{"formula": "Fe11Ti4O20", "sg": "C2/c", "xc": "r2SCAN+U", "incompressibility [GPa]": 168}
{"formula": "NbSi (010)", "sg": "Cmcm", "xc": "r2SCAN", "γ_surf [J/m2]": 1.74}
{"formula": "NaBe2BC2", "sg": "Pnma", "xc": "r2SCAN", "magnetization M [Bohr magnetons per atom]": 0.00}
{"formula": "Ga3SbSeS2", "sg": "Cm", "xc": "r2SCAN+rVV10", "mass per unit volume [g/cm^3]": 4.70, "energy relative to the most stable decomposition products [meV/atom]": 82, "cohesive energy per atom [eV atom⁻¹]": 3.52}